With DFT (r2SCAN), we obtain for Ag segregated at the Σ9 (114)[1-10] symmetric tilt grain boundary in bcc Mo (solute swapped for a Mo atom 1.5 Å from the plane of the boundary, one per 0.84 nm² of boundary area) (remark: this method missed its lab check) an energy of the segregated solute minus that of the solute on a substitutional site in bulk Mo of -0.48 eV.